r²SCAN run on V_Si near the interface of a pseudomorphic Si₀.₇₅Ge₀.₂₅ epilayer on Si(001), located in Si₀.₇₅Ge₀.₂₅, interface 1 at a distance of 3.4 Å (remark: one site in one model; a metastable level in HSE06; a nearby site is lower; a lower state of another sort isn't counted; the same calculation in HSE06 missed its lab check) finished: transition level above valence band of Si0.75Ge0.25 (0/-1) = 0.41 eV
DFT-LDA run on La-doped polar orthorhombic HfO₂ (Pca2₁) with La on 6.25% of cation sites, compensating vacancies on 1.56% of O sites, and the dopants filling adjacent cation planes normal to b in turn, homogeneous switching via polar/spacer layer exchange, stress-free Hf₃₀La₂O₆₃ cell (remark: not checked against measurements) finished: energy of the reversed state relative to the start, with the dopants left in place = 17.5 meV per formula unit, spontaneous polarization (half the charge switched along c) = 51.0 μC/cm²
PBEsol ΔSCF on r²SCAN+rVV10 geometries run on hydroxylated monoclinic ZrO₂(-111) surface (4.5 bridging OH/nm²), C atom (in C5H7O2; bonded to O and 2 C; one of 2 alike) of reacted acetylacetone (enol) (split into C5H7O2 (on Zr) and H (on O)), coverage 0.75 × 10¹⁴ cm⁻² (remark: not checked against measurements; other products may be lower; less sure, as electrons probably drifted into a level that the hole pulls down) finished: core-level C 1s binding-energy shift (relative to C bonded to O and 2 C in gaseous Hacac, C-O 1.25 Å, C-C 1.43 to 1.50 Å) = -1.22 eV
r²SCAN ΔSCF on r²SCAN+rVV10 geometries run on distorted, bare (100) slab of cubic TaN, C atom (bonded to 3 H and O) of intact adsorbed SiMe3(OMe), coverage 0.65 × 10¹⁴ cm⁻² (remark: not checked against measurements; the thin slab distorts; the surface is metastable, as it has a lower form; the slab is probably too thin, so it may be 0.4 eV off; at best metastable, as a reacted form is lower) finished: core-level C 1s binding-energy shift (relative to C bonded to 3 H and O in gaseous SiMe3(OMe), after adding the adsorbate-free surface's work function) = -1.21 eV, initial-state part of the C 1s shift (relative to C bonded to 3 H and O in gaseous SiMe3(OMe), after adding the adsorbate-free surface's work function) = 1.24 eV, final-state (screening) part of the C 1s shift (relative to C bonded to 3 H and O in gaseous SiMe3(OMe), after adding the adsorbate-free surface's work function) = -2.45 eV
HSE06-D3(BJ)//r²SCAN+rVV10 with a CCSD(T) cluster correction run on H-covered Si(110) with one adatom bound to each topmost Si, etch step (*Si)(*SiH)2Si(CH3) + HF(g) → (*Si)(*SiH)SiF(CH3) + *SiH2 (HF breaking the Si-Si chain bond), cell area 1.25 nm² (remark: r2SCAN+rVV10 missed its lab check on barriers) finished: activation barrier (from the adsorbed state) = 2.38 eV, transition-state energy (relative to the separated reactants) = 2.25 eV, reverse barrier = 1.98 eV
r²SCAN run on a-InGaZnO₄ (cooling rate 270 K/ps), Ga atom (bonded to 4 O; 3.37 Å from the defect) at interstitial H (charge +1; as a hydroxyl; nearest metals Zn at 2.3 Å, Zn at 2.5 Å, Ga at 2.7 Å, Ga at 3.0 Å and In at 3.0 Å) (remark: such values missed their lab check; a learned potential made the glass) finished: quadrupole coupling C_Q of ⁷¹Ga = -17.2 MHz, field-gradient asymmetry η = 0.80
HSE06 on r²SCAN geometries run on a-InZnO (In:Zn = 5:1), O atom (bonded to 3 In and 1 Zn; 3.58 Å from the defect) at an O vacancy (charge +2; the missing O was bonded to 3 In; nearest metals In at 1.9 Å, In at 2.1 Å, In at 3.0 Å, In at 3.6 Å and In at 3.7 Å) (remark: such values missed their lab check; a learned potential made the glass; includes a lasting rearrangement of the glass) finished: quadrupole coupling C_Q of ¹⁷O = -2.90 MHz
GGA-PBEsol run on tungsten (space group Im-3m), substitutional V on the W site at the 1/2⟨111⟩ 71° mixed dislocation, Burgers vector b = 1/2⟨111⟩, ξ = ⟨111⟩, glide on (110), linear defect density of 1 per 8.2 Å (remark: the same calculation in r2SCAN missed its lab check) finished: binding energy to the dislocation (positive if they attract) = 0.43 eV
rev-vdW-DF2 run on adlayer of Cp on Al-terminated D023-ZrAl3(110), supercell area of 2.45 nm² (remark: not checked against measurements) finished: mean formation energy per adsorbate (3.7 per nm², against CH4(g) and H2(g)) = 5.21 eV, mean formation energy per adsorbate (4.1 per nm², against CH4(g) and H2(g)) = 5.30 eV, mean formation energy per adsorbate (4.5 per nm², against CH4(g) and H2(g)) = 5.47 eV, mean formation energy per adsorbate (4.9 per nm², against CH4(g) and H2(g)) = 5.66 eV
r²SCAN ΔSCF on r²SCAN+rVV10 geometries run on clean m-HfO₂(001), surface Hf atom (bonded to 6 O; 0.9 Å below the adsorbate-free surface's top heavy atom) beside reacted SiF4 (split into F3Si (on Hf and O) and F (on Hf)), coverage 0.95 × 10¹⁴ cm⁻² (remark: its lab check passed, but had no case like this; the surface is metastable, as it has a lower form; its calibration, in a metal, may not carry over; other products may be lower; less sure for a transition metal in a compound) finished: core-level Hf 4f7/2 binding energy (from the vacuum level of the adsorbate-free surface, calibrated to one measured line) = 22.12 eV
ωB97M-V//ωB97X-D3(BJ) run on gas-phase dissociation Co(acac)(CO)⁻ → Co(acac)⁻ + CO, acac: acetylacetonato (remark: not checked against measurements; the double hybrid and the other functionals disagree; spin-contaminated) finished: dissociation energy at 0 K = 1.85 eV
GGA-PBEsol run on α-cristobalite SiO₂(101) surface with 4.9 single silanol groups per nm², band of the symmetric Ru-C stretch of CH bonded to two C and Ru (mixed with the skeletal bend at Ru bonded to seven C and O; one mode per cell) at the reacting site after the step O-H* + RuCpEt(CO)2 → O-Ru(C5H5)(CO)2* + C2H6, 1.6 nm² surface cell (remark: such values missed their lab check in r2SCAN+rVV10; the product may have lower forms; less sure, as it couples to atoms that were held) finished: harmonic wavenumber = 313 cm-1